[rev-vdW-DF2] cyclic adsorbate cyclo[CCH₂CH₂CHCHCH₂CH₂CH] on an Ir(111) slab: nearest-neighbour C_ads–Ir_surf distance = 2.05 Å, longest C–C bond in the adsorbed species = 1.55 Å